Calculated properties

CdSnSeTe, sheet, +1% biaxial strain in its plane by r2SCAN -> min. optical phonon freq. at Γ (imag. as negative) 17.19 cm⁻¹